Simulation summary

1. HfO<sub>2</sub> (amorphous, 6.7 surface OH per nm²), Cl atom (in Cl4Ta; bonded to Ta, and to Hf of the surface) of the adsorbed product of the step O-H* + TaCl5 → O-TaCl4* + HCl, coverage 0.84 per nm²: r²SCAN+rVV10 (remark: one small patch, and a learned potential made the glass; the product may have lower forms) Cl-Ta bond distance 2.44 angstrom, Cl–Hf(surf) bond length 2.81 angstrom, height h above the top non-H atom of the adsorbate-free slab -0.5 angstrom